| Formula | Symmetry | Case | Method | Result |
|---|---|---|---|---|
| CaSe3 | Pc | - | DFT-r2SCAN | lowest optical phonon at the zone centre (negative if imaginary) 54.17 cm⁻¹ |
| BeSe (beryllium selenide) | P42/mnm | +1% uniaxial strain parallel to [001] | PET-MAD-S 1.6 (machine-learned potential) | lowest optical phonon at the zone centre (negative if imaginary) 48.62 cm⁻¹; mean lattice thermal conductivity at 300 K 39.02 W/(m K); lattice thermal conductivity across the c axis at 300 K 32.35 W/(m K); lattice thermal conductivity along the c axis at 300 K 52.38 W/(m K); mean lattice thermal conductivity at 300 K with a single isotope of each element 52.19 W/(m K) |